DFT results

formula & space group & theory & mean electron effective mass [electron masses] \\
\hline
BaCaTiSe$_{4}$ & P4/nbm, No. 125 & DFT (r2SCAN) & 1.39 \\